Calculated properties

1. 4H-Cu (space group P6_3/mmc): DFT (LDA) electronic density of states near the Fermi level (within about 0.2 eV) 0.290 states/eV per atom
2. Ti4AlC2As (space group P-6m2), under uniaxial strain of +3% in the [1-100] direction: DFT-PBEsol electronic density of states near the Fermi level (within about 0.2 eV) 0.496 states/eV per atom, strain-induced change in total energy 6.102 meV atom⁻¹, uniaxial stress (+ tensile, − compressive) 5.126 GPa
3. C54-TiSi2, under uniaxial strain of +1.5% in the [100] direction: optB88-vdW electronic density of states near the Fermi level (within about 0.2 eV) 0.367 states/eV per atom, strain-induced change in total energy 2.252 meV atom⁻¹, uniaxial stress (+ tensile, − compressive) 3.451 GPa
4. rhodium iridium oxide (RhIrO4) (space group Cmmm), (100) biaxial strain, ε∥ = +2%, ε⊥ = 0: DFT-PBE electronic density of states near the Fermi level (within about 0.2 eV) 0.572 states/eV per atom, strain-induced change in total energy 16.15 meV atom⁻¹, average of the two in-plane principal stresses (tension taken as positive) 11.67 GPa
5. PtPd3SiGe3 (space group Pm): DFT-PBEsol electronic density of states near the Fermi level (within about 0.2 eV) 0.293 states/eV per atom
6. NbW2S6 (space group P-3m1), at 3 GPa: vdW-DF-cx electronic density of states near the Fermi level (within about 0.2 eV) 0.446 states/eV per atom
7. TaNb3N4 (space group Pmmm): WC electronic density of states near the Fermi level (within about 0.2 eV) 0.421 states/eV per atom
8. intermetallic PtCo2Ni (space group P3m1): DFT-PBE electronic density of states near the Fermi level (within about 0.2 eV) 0.871 states/eV per atom, average vF 3.587 10⁵ m/s, spin polarization near the Fermi level -60.46 %, largest single-site spin moment (m_max) 1.761 μB
9. Co3PtGeSi3 (space group Pm), in the Co3NiGeSi3 lattice: revPBE electronic density of states near the Fermi level (within about 0.2 eV) 0.424 states/eV per atom
10. calcium manganese zinc oxide (Ca2MnZnO6) (space group P4/mmm): DFT (LDA) electronic density of states near the Fermi level (within about 0.2 eV) 0.752 states/eV per atom, spin polarization near the Fermi level 63.84 %, largest single-site spin moment (m_max) 1.484 μB
11. Si2CGe (space group P3m1), +0.8% biaxial strain in the (11-20) plane: GFN1-xTB (tight binding) electronic density of states near the Fermi level (within about 0.2 eV) 0.074 states/eV per atom, strain-induced change in total energy 1.639 meV atom⁻¹, average of the two in-plane principal stresses (tension taken as positive) 1.944 GPa
12. bismuth lead oxide (BiPbO2) (space group P6_3/mmc): TPSS electronic density of states near the Fermi level (within about 0.2 eV) 0.492 states/eV per atom
13. Cu5NiSn2 (space group Amm2), -2% biaxial strain in the (010) plane: MS2 electronic density of states near the Fermi level (within about 0.2 eV) 0.390 states/eV per atom
14. tantalum molybdenum telluride (TaMoTe4), two-dimensional (2D) nanosheet, +1% in-plane biaxial strain: r2SCAN+rVV10 electronic density of states near the Fermi level (within about 0.2 eV) 0.649 states/eV per atom
15. hafnium iridium platinum boride (Hf2Ir3Pt3B2) (space group P4mm): DFT-PBE electronic density of states near the Fermi level (within about 0.2 eV) 0.387 states/eV per atom
16. intermetallic RhAuPb4 (space group I422), under uniaxial strain of -0.8% in the [110] direction: DFT-PBEsol electronic density of states near the Fermi level (within about 0.2 eV) 0.514 states/eV per atom, strain-induced change in total energy 0.298 meV atom⁻¹, uniaxial stress (+ tensile, − compressive) -0.520 GPa
17. Fe2OS (space group R-3m), on the lattice of Co2OS: DFT-PBEsol (remark: doubtful) electronic density of states near the Fermi level (within about 0.2 eV) 0.479 states/eV per atom
18. CuBiOTe (space group P4/nmm), +1% isotropic strain within the (100) plane: DFT-PBEsol (remark: doubtful) electronic density of states near the Fermi level (within about 0.2 eV) 0.095 states/eV per atom
19. intermetallic NiAgIn3 (space group P3m1): PW91 electronic density of states near the Fermi level (within about 0.2 eV) 0.287 states/eV per atom
20. titanium vanadium silicide (TiVSi4) (space group F222): DFT-PBEsol electronic density of states near the Fermi level (within about 0.2 eV) 0.325 states/eV per atom
21. PtHg3Se3Te (space group P4/mmm): RPBE (remark: doubtful) electronic density of states near the Fermi level (within about 0.2 eV) 0.530 states/eV per atom
22. moncheite (PtTe2): vdW-DF (remark: doubtful: it relaxed to a cell whose proportions differ from the given one's by over 8%) electronic density of states near the Fermi level (within about 0.2 eV) 0.386 states/eV per atom
23. SiGe (space group I-4m2): DFT-PBE electronic density of states near the Fermi level (within about 0.2 eV) 0.373 states/eV per atom, average vF 13.08 10⁵ m/s
24. intermetallic Nb2Cu (space group P4/mmm): DFT-PBEsol electronic density of states near the Fermi level (within about 0.2 eV) 0.695 states/eV per atom, average vF 4.455 10⁵ m/s, Voigt–Reuss–Hill shear modulus 35.31 GPa, Hill-averaged Young's modulus 98.65 GPa, C11 208.6 GPa, C12 129.2 GPa
25. niobium molybdenum sulfide (NbMoS4) (space group P-6m2): PBE+D3(BJ) electronic density of states near the Fermi level (within about 0.2 eV) 0.429 states/eV per atom
26. TmMn2B2C (space group I4/mmm): DFT-PBE electronic density of states near the Fermi level (within about 0.2 eV) 1.535 states/eV per atom, spin polarization near the Fermi level -73.10 %, largest single-site spin moment (m_max) 2.371 μB
27. TaSbSe5 (space group I4mm): DFT-PBEsol electronic density of states near the Fermi level (within about 0.2 eV) 0.458 states/eV per atom
28. ZrWC2 (space group P-6m2): DFT-PBE electronic density of states near the Fermi level (within about 0.2 eV) 0.170 states/eV per atom, average vF 4.879 10⁵ m/s, Voigt–Reuss–Hill shear modulus 149.5 GPa, Hill-averaged Young's modulus 382.6 GPa, C11 526.0 GPa, C12 182.3 GPa
29. intermetallic Ag3Al5 (space group P4/mmm), +2% isotropic strain within the (001) plane: DFT-r2SCAN electronic density of states near the Fermi level (within about 0.2 eV) 0.328 states/eV per atom, strain-induced change in total energy 7.945 meV atom⁻¹, average of the two in-plane principal stresses (tension taken as positive) 3.491 GPa
30. intermetallic Ag2CuSn (space group Pmm2), +3% isotropic strain within the (010) plane: r2SCAN+D3(BJ) electronic density of states near the Fermi level (within about 0.2 eV) 0.277 states/eV per atom
31. β′-CuZn: WC electronic density of states near the Fermi level (within about 0.2 eV) 0.246 states/eV per atom, average vF 12.89 10⁵ m/s
32. Fe4Se3Te, two-dimensional (2D) nanosheet: DFT-PBE (remark: doubtful) electronic density of states near the Fermi level (within about 0.2 eV) 0.807 states/eV per atom